Calculations on an O atom (bonded to 2 In and 1 Zn; 1.61 Å from the defect) at interstitial H (charge -1; as a hydroxyl; nearest metals Ga at 2.6 Å, Zn at 2.6 Å, Zn at 2.8 Å, In at 2.9 Å and In at 3.1 Å) in a-InGaZnO4 with r²SCAN (remark: such values missed their lab check; a learned potential made the glass; metals trap two of the electrons, and in HSE06 such forms are almost never as stable as charge +1) yield a ¹⁷O C_Q of 3.04 MHz and an electric field gradient asymmetry parameter of 0.76.